Calculations on GeSiO4 (P3121) (temperature: 300) with r2SCAN meta-GGA yield a maximum directional lattice thermal conductivity at 300 K from the Boltzmann transport equation with r2SCAN of 9.49 W/mK, an average LTC at 300 K excluding isotope scattering, from r2SCAN Boltzmann transport calculations of 6.39 W/mK, a four-phonon scattering rate of heat-carrying phonons normalized to their total rate at 300 K (Boltzmann equation, r2SCAN functional) of 22.6 %, a phonon mean-free-path at a normalised accumulated thermal conductivity of 0.5 at 300 K (Peierls–Boltzmann equation, r²SCAN) of 41.8 nm, a κ_lat along the a axis at 300 K from the phonon Boltzmann equation in r2SCAN of 4.77 W/mK and a phonon thermal conductivity along b at 300 K from r²SCAN Boltzmann transport calculations of 4.77 W/mK.
With r2SCAN meta-GGA, we obtain for Ba2CaTeO6 (Fm-3m) a maximum directional lattice thermal conductivity at 300 K from the Boltzmann transport equation with r2SCAN of 3.29 W/mK and a lattice thermal conductivity enhancement on isotopic purification at 300 K (r2SCAN) of 0.87 %.
Calculations on Al4Y4O11 (P1) with r2SCAN meta-GGA yield a maximum directional lattice thermal conductivity at 300 K from the Boltzmann transport equation with r2SCAN of 10.43 W/mK.
Calculations on tetragonal thallium indium ditelluride with r2SCAN+rVV10 yield a maximum directional lattice thermal conductivity at 300 K from the Boltzmann transport equation with r2SCAN of 1.00 W/mK.
With r2SCAN+rVV10, we obtain for Ca3PbSe4 (Pmmm) a maximum directional lattice thermal conductivity at 300 K from the Boltzmann transport equation with r2SCAN of 6.15 W/mK.
Calculations on wurtzite magnesium selenide with r2SCAN+rVV10 yield a maximum directional lattice thermal conductivity at 300 K from the Boltzmann transport equation with r2SCAN of 25.89 W/mK.
Calculations on LiBO2 (I-42d) with r2SCAN+rVV10 yield a maximum directional lattice thermal conductivity at 300 K from the Boltzmann transport equation with r2SCAN of 39.54 W/mK.
Calculations on half-Heusler BiNiSc (F-43m) with r2SCAN+rVV10 yield a maximum directional lattice thermal conductivity at 300 K from the Boltzmann transport equation with r2SCAN of 12.04 W/mK.
Calculations on Ga4SiSb2Te (I-42m) with r2SCAN+rVV10 yield a maximum directional lattice thermal conductivity at 300 K from the Boltzmann transport equation with r2SCAN of 13.93 W/mK.
Calculations on MgAg2GeTe4 (I-4) (temperature: 300) with r2SCAN+rVV10 yield a maximum directional lattice thermal conductivity at 300 K from the Boltzmann transport equation with r2SCAN of 0.92 W/mK, an average LTC at 300 K excluding isotope scattering, from r2SCAN Boltzmann transport calculations of 0.89 W/mK, a four-phonon scattering rate of heat-carrying phonons normalized to their total rate at 300 K (Boltzmann equation, r2SCAN functional) of 27.6 %, a phonon mean-free-path at a normalised accumulated thermal conductivity of 0.5 at 300 K (Peierls–Boltzmann equation, r²SCAN) of 34.4 nm, a κ_lat along the a axis at 300 K from the phonon Boltzmann equation in r2SCAN of 0.92 W/mK and a phonon thermal conductivity along b at 300 K from r²SCAN Boltzmann transport calculations of 0.92 W/mK.
With r2SCAN meta-GGA, we obtain for CuIn3P2Te2 (P-4m2) a maximum directional lattice thermal conductivity at 300 K from the Boltzmann transport equation with r2SCAN of 12.71 W/mK.
With r2SCAN+rVV10, we obtain for SnMgCs2Te4 (I-42m) a maximum directional lattice thermal conductivity at 300 K from the Boltzmann transport equation with r2SCAN of 1.52 W/mK and an increase in lattice thermal conductivity on isotopic purification at 300 K (dispersion-corrected r2SCAN) of 1.7 %.
Calculations on β-sodium aluminate with r2SCAN+rVV10 yield a maximum directional lattice thermal conductivity at 300 K from the Boltzmann transport equation with r2SCAN of 11.38 W/mK and an increase in lattice thermal conductivity on isotopic purification at 300 K (dispersion-corrected r2SCAN) of 0.16 %.
With r2SCAN meta-GGA, we obtain for Ca6SnO8 (Fm-3m) a maximum directional lattice thermal conductivity at 300 K from the Boltzmann transport equation with r2SCAN of 8.66 W/mK and a lattice thermal conductivity enhancement on isotopic purification at 300 K (r2SCAN) of 1.29 %.
With r2SCAN meta-GGA, we obtain for VZn2N3 (Cmc21) a maximum directional lattice thermal conductivity at 300 K from the Boltzmann transport equation with r2SCAN of 28.63 W/mK and a fraction of bulk lattice thermal conductivity retained at a grain size of 50 nm at 300 K (r2SCAN) of 24.4 %.
Calculations on PbSb2Te4 (R-3m) with r2SCAN+rVV10 yield a maximum directional lattice thermal conductivity at 300 K from the Boltzmann transport equation with r2SCAN of 1.32 W/mK.
Calculations on Be3ZnTe4 (P-43m) with r2SCAN meta-GGA yield a maximum directional lattice thermal conductivity at 300 K from the Boltzmann transport equation with r2SCAN of 24.37 W/mK.
With r2SCAN meta-GGA, we obtain for Cu2SiO3 (Cmc21) a maximum directional lattice thermal conductivity at 300 K from the Boltzmann transport equation with r2SCAN of 4.74 W/mK.
Calculations on AgScSe2 (P212121) with r2SCAN meta-GGA yield a maximum directional lattice thermal conductivity at 300 K from the Boltzmann transport equation with r2SCAN of 0.91 W/mK.
With r2SCAN+rVV10, we obtain for SnZrO4 (P2/c) (temperature: 300) a maximum directional lattice thermal conductivity at 300 K from the Boltzmann transport equation with r2SCAN of 13.55 W/mK, an average LTC at 300 K excluding isotope scattering, from r2SCAN Boltzmann transport calculations of 12.20 W/mK, a four-phonon scattering rate of heat-carrying phonons normalized to their total rate at 300 K (Boltzmann equation, r2SCAN functional) of 2.7 %, a phonon mean-free-path at a normalised accumulated thermal conductivity of 0.5 at 300 K (Peierls–Boltzmann equation, r²SCAN) of 43.5 nm, a κ_lat along the a axis at 300 K from the phonon Boltzmann equation in r2SCAN of 13.49 W/mK and a phonon thermal conductivity along b at 300 K from r²SCAN Boltzmann transport calculations of 9.63 W/mK.
Calculations on corundum-type Nb2Mg4O9 with r2SCAN+rVV10 yield a maximum directional lattice thermal conductivity at 300 K from the Boltzmann transport equation with r2SCAN of 8.47 W/mK.
Calculations on RhTe6I3 (R-3c) with r2SCAN+rVV10 yield a maximum directional lattice thermal conductivity at 300 K from the Boltzmann transport equation with r2SCAN of 1.79 W/mK.
With r2SCAN+rVV10, we obtain for LaSeBr (P21/c) (temperature: 300) a maximum directional lattice thermal conductivity at 300 K from the Boltzmann transport equation with r2SCAN of 1.45 W/mK, an average LTC at 300 K excluding isotope scattering, from r2SCAN Boltzmann transport calculations of 1.14 W/mK, a four-phonon scattering rate of heat-carrying phonons normalized to their total rate at 300 K (Boltzmann equation, r2SCAN functional) of 17.0 %, a phonon mean-free-path at a normalised accumulated thermal conductivity of 0.5 at 300 K (Peierls–Boltzmann equation, r²SCAN) of 4.8 nm, a κ_lat along the a axis at 300 K from the phonon Boltzmann equation in r2SCAN of 0.83 W/mK and a phonon thermal conductivity along b at 300 K from r²SCAN Boltzmann transport calculations of 1.45 W/mK.
With r2SCAN meta-GGA, we obtain for Al2K2Sb2O7 (P-3m1) a maximum directional lattice thermal conductivity at 300 K from the Boltzmann transport equation with r2SCAN of 2.50 W/mK.